Cs2MnH6 (space group P6_3mc)
functional: r²SCAN shifted to the HSE06 gap
refractive index at 589 nm (E ⊥ c): 1.81
nc(589 nm): 1.79